La6C2SnSb (Fm-3m) by r2SCAN => calculated energy band gap 0.00 eV
W2SSe2Te (P3m1), (0001)-plane biaxial strain: -0.8% by evGW0@r2SCAN => calculated energy band gap 1.30 eV
BaSrPb (P4/nmm) by HISS => calculated energy band gap 0.53 eV
Zr3PtS6Se2 (R-3m) by r2SCAN50 => calculated energy band gap 3.25 eV
TaW3S5Te3 (Pm) by HSE06+D3(BJ) => calculated energy band gap 0.00 eV
CdZn2S3 (Cmc2_1) by GW (G0W0 from r2SCAN) => calculated energy band gap 3.02 eV
SnAl4C2Se (P-6m2) by rSCAN => calculated energy band gap 0.00 eV
Al8N2P4SbAs (Fmm2), +3% [001] uniaxial strain by HSE06 => calculated energy band gap 0.47 eV
Zn2HgCd2Se5 (R3m) by HSE06 => calculated energy band gap 1.09 eV
Al6Ga2Mn (P-62m), P-62m chemical order, 0% hetero-pairs by HISS => calculated energy band gap 0.00 eV
InGaAs2 (Pmm2) by PBEsol => calculated energy band gap 0.00 eV; vs observed: Ga0.5In0.5As (alloy): band gap 0.8 eV (polycrystal, 100 K, direct, n = 5e16 to 2.5e18 cm-3, photoconductivity)
PbSnSr8O12 (R-3), +2% [11-20] uniaxial strain by PBEsol => calculated energy band gap 2.38 eV
Pb2VTiS8 (P-3m1), cell parameters taken from TiVSn2S8 by HSE06+D3(BJ) (remark: doubtful) => calculated energy band gap 0.30 eV
Rb4ZnCdGeSn (Cm) by mBJ => calculated energy band gap 0.74 eV
CH3N3O2Se (P-1), (010)-plane biaxial strain: +0.8% by HSE06+D3 => calculated energy band gap 5.15 eV
CoLa2Ba (R-3m) by HSE06 => calculated energy band gap 0.00 eV
Pb2Cd2SeTe3 (Fmm2) by SOGGA11-X => calculated energy band gap 2.52 eV
Ag4PdCa5 (P4/mmm), +0.5% [100] uniaxial strain by HSE06 => calculated energy band gap 0.00 eV
Zn7MgS5Se3 (P3m1) by TASK => calculated energy band gap 3.19 eV
Al2CoPd2MnTi2 (P-4m2) by HSE06 => calculated energy band gap 0.00 eV
RhCs2Cl4IBr (I4mm) by PBEsol => calculated energy band gap 0.00 eV
SnSr3S4 (Pm-3m) by r2SCAN => calculated energy band gap 0.68 eV
NbW2Ta3 (Cmmm) by PBEsol => calculated energy band gap 0.00 eV
CuAuCl6 (R-3) by r2SCAN+D3(BJ) => calculated energy band gap 0.17 eV
VC (P6_3/mmc), initially wurtzite by r2SCAN => calculated energy band gap 0.00 eV; vs observed: VC (NaCl type, Fm-3m): band gap 0 eV (a metal, no gap)
TiCoSi (P-62m), -4.5% biaxial strain in the (10-10) plane by TM => calculated energy band gap 0.00 eV
BiLuO2 (R-3m) by PBEsol => calculated energy band gap 0.00 eV
BSb (P4_2/mnm), under +1.2% shear between [110] and [001] by SOGGA11-X => calculated energy band gap 2.79 eV
Os3YB2 (P6/mmm) by r2SCAN => calculated energy band gap 0.00 eV; vs observed: Os3YB2 (orthorhombic): band gap 0 eV (a metal, no gap)
MnRbSe2 (I-4m2) by HSE06 => calculated energy band gap 0.00 eV
Rb2GeBr3Cl2I (P1) by PBEsol => calculated energy band gap 0.44 eV
BiCuO2 (P2_1/m), (001)-plane biaxial strain: -2.25% by WC => calculated energy band gap 0.69 eV